Computed values

Q: What does RPBE give for S substituting for Ni at the Σ5 (310)[001] symmetric tilt grain boundary in NiAl with the CsCl structure (1 solute atom per 0.78 nm²) (remark: not checked against measurements; the solute relaxes over 1 Å off that site)?
A: The segregation energy at the most stable site, relative to a substitutional site in bulk NiAl (negative = favorable segregation) is -1.54 eV.